First-principles data

[r2SCAN+rVV10] hydroxylated anatase TiO2(001) surface (4.7 terminal OH/nm²), surface Ti atom (bonded to 5 O, and to O of the adsorbate; 1.6 Å below the adsorbate-free surface's top heavy atom) beside intact adsorbed EtOH, adsorbed at an areal density of 0.78/nm² (remark: the real surface's full reconstruction is left out): minimum bond distance r_min(Ti–O) = 1.82 Å, maximum bond distance r_max(Ti–O) = 1.99 Å, Ti–O bond length to the adsorbate = 2.16 Å
[transition-state theory with Eckart tunneling on PBE0-D3(BJ)//ωB97X-D3(BJ)] the gas-phase protolysis MoHCp2(OH) + H2O → MoCp2(OH)2 + H2 (remark: the same calculation in ωB97M-V missed its lab check on rates): log10(k∞/cm³ molecule⁻¹ s⁻¹) at 100 °C = -38.9, log10(k∞/cm³ molecule⁻¹ s⁻¹) at 200 °C = -33.5, log10(k∞/cm³ molecule⁻¹ s⁻¹) at 300 °C = -29.9, log10(k∞/cm³ molecule⁻¹ s⁻¹) at 400 °C = -27.4
[harmonic transition-state theory on optB88-vdW//rev-vdW-DF2] reaction TiCpCl3* → Ti(cyclo[CCHCHCHCH])Cl3* + H* on Si-terminated C54-TiSi2(111) precovered with 8.8 Si per nm², supercell area of 1.36 nm² (remark: the same calculation in rev-vdW-DF2 missed its lab check on clean surfaces' barriers; the barrier may be far too high, as the top wasn't joined to the reactant; no saddle, as the path falls straight to the products; may be too fast, as any rise to the separated fragments isn't counted): log10 kf(200 °C) in s⁻¹ = 2.1, log10 kf(300 °C) in s⁻¹ = 3.9, log10 kf(400 °C) in s⁻¹ = 5.1, common logarithm of the reaction probability per molecule striking the surface from the gas at 300 °C = -7.4
[binary-encounter-Bethe (BEB) theory on G0W0 levels//ωB97X-D3(BJ)] gaseous Cu(dmap), name: (1-dimethylamino-2-propoxo)copper (remark: not checked against measurements): maximum total ionisation cross section by electron impact = 23.0 Å², electron kinetic energy at the ionisation cross-section peak (E_peak) = 86 eV
[transition-state theory on RPBE//r2SCAN+rVV10] hydroxylated (111) surface of bixbyite-type In2O3, bearing 3.4 bridging OH groups per square nanometre, reaction O-SnI3* + H2O → O-SnI2(OH)* + HI (co-reactant's ligand exchange; following O-H* + SnI4 → O-SnI3* + HI; the grafted Sn is bonded to one O and one OH of the surface), 1.78 nm² supercell (remark: r2SCAN+rVV10 missed its lab check on barriers; a higher saddle may lie on the way; a lower path may exist; the barrier may be largely the molecule's release from another site): log10(k/s⁻¹) from the adsorbed state at 400 °C = 4.0
[HISS + transition-state theory with a kT/h prefactor] Si dangling bond with back-bonds to two Si and one Ge near the interface between the HfO2/SiO2 bilayer and Si0.75Ge0.25(001) pseudomorphic to Si, 0.4 Å into the Si0.75Ge0.25 from interface 1, the upper (001) face of Si0.75Ge0.25 against SiO2, total charge 0, reaction: Si-H + H2O → Si-OH + H2 (remark: one path at one site in one model; the products have a lower arrangement; not checked against measurements): log10 k_−1 (k_−1 in s⁻¹, reverse step, ZPE-corrected) at 125 °C = -7.6, log10 k_−1 (k_−1 in s⁻¹, reverse step, ZPE-corrected) at 400 °C = 1.0
[rev-vdW-DF2] Al–F bond cleavage in surface-bound Al(N(CH3)2)3F, giving adsorbed Al(N(CH3)2)3 and adsorbed F, on Al-terminated D023 ZrAl3(110): length of the breaking Al-F bond in the transition state = 2.37 Å, rigid-slab imaginary frequency at the first-order saddle point, given as a positive number = 78 cm^-1, Q_ads^TS (Bader, net) = -1.65 e, E_ZPE(TS) − E_ZPE(IS) = -0.08 eV
[transition-state theory on r2SCAN+rVV10] single Mg adatom on the Pt(100) surface (remark: this method missed its lab check on barriers; the prefactor is assumed, and may be tenfold off): kex per path, adatom ↔ surface atom (T = 25 °C) = 3.5e-05 s⁻¹, kex per path, adatom ↔ surface atom (T = 100 °C) = 0.10 s⁻¹, kex per path, adatom ↔ surface atom (T = 250 °C) = 870 s⁻¹, kex per path, adatom ↔ surface atom (T = 400 °C) = 130000 s⁻¹
[r2SCAN] Ta-Al compound TaAl3 (space group I4/mmm), D022 structure, shear on the (110) plane in the [1-10] direction, remaining stresses relaxed to zero (remark: past the first instability in r2SCAN): τ_true at shear strain γ = 17.5% = 11.4 GPa, τ_true at shear strain γ = 18.8% = 11.6 GPa, τ_true at shear strain γ = 21% = 11.3 GPa, τ_true at shear strain γ = 24.5% = 9.22 GPa
[LAK on r2SCAN geometries] amorphous In-Ga-Zn oxide (In:Ga:Zn = 1:4:1), O atom (bonded to 1 In, 1 Ga and 1 Zn; 2.83 Å from the defect) at an O vacancy (charge 0; the missing O was bonded to 1 In and 2 Ga; nearest metals Ga at 1.8 Å, In at 1.8 Å, Ga at 2.6 Å, Ga at 3.3 Å and Ga at 3.3 Å) (remark: such values missed their lab check; a learned potential made the glass): C_Q(¹⁷O) = 5.30 MHz
[optB88-vdW//rev-vdW-DF2] splitting of adsorbed CH2N into adsorbed HCN and one hydrogen adatom on Si-terminated Mo3Si(110) with silicon predeposited at an areal density of 17.7 atoms/nm², supercell area of 1.35 nm² (remark: the same calculation in rev-vdW-DF2 missed its lab check on clean surfaces' barriers; the surface itself rearranges; the layer rearranges into a higher form than its reference, and a lower one may exist; the search may have missed a lower arrangement of the layer): Ea from the adsorbed reactant = 1.50 eV
[ωB97M-V/C-PCM//B3LYP-D4 with no outer waters and a literature proton hydration energy] aqueous protolytic equilibrium [Au(NO3)(H2O)3]²⁺ ⇄ [Au(NO3)(OH)(H2O)2]⁺ + H⁺, ligand, in any protonation state: nitrate (remark: the same calculation in ωB97M-V/SMD missed its lab check): acidity constant pK_a at 25 °C = -25.5
[r2SCAN] BN (space group P6_3mc), (10-10) cleavage, wurtzite, cleaved across the 1.47 Å interlayer spacing, mixed B/N termination on both faces (remark: not checked against measurements): work of cleavage into two relaxed (1×1) surfaces = 4.21 J/m², unrelaxed cleavage energy (total for both faces) = 8.40 J/m², maximum traction under rigid separation = 82.5 GPa, opening displacement at peak traction = 0.41 Å, unrelaxed work of separation per bond broken = 2.81 eV
[RPBE//rev-vdW-DF2] Al(CH3)2Cl_ad on the Al3Sc(111) facet terminated by both Al and Sc and already bearing Br adatoms at an areal density of 7.7 nm⁻², supercell area of 1.16 nm² (remark: the same calculation in rev-vdW-DF2 missed its lab check on clean surfaces): ΔE_ads (negative for stable adsorption) = 0.17 eV
[r2SCAN+rVV10 on r2SCAN geometries] Mo (space group Im-3m), cleavage through a sheet of interstitial B in the (100) plane, 2.52 B per nm² or 1 per 4 primitive cells of the plane, neutral cell, cut between atomic planes 1.58 Å apart (remark: not checked against measurements; r2SCAN probably overstates the clean faces' magnetism): E_seg per B atom (bulk → relaxed cleavage surface, negative values weaken cohesion) = -2.85 eV, relative change in relaxed cleavage energy compared with the pristine crystal = -15.4 %, relaxed cleavage energy (sum over both faces) = 6.33 J/m²
[r2SCAN+rVV10] single K atom on unsupported 1H-phase MoTe2 monolayer with one Mo atom removed, TS for passing through the sheet: atom-to-midplane distance of the sheet = 2.04 Å, K Bader charge = 0.74 e, Hirshfeld magnetic moment of K = 0.03 Bohr magnetons, net spin magnetization = 1 Bohr magnetons, nearest-neighbor K–Te distance = 2.91 Å, ΔE_def(sheet) = 2.52 eV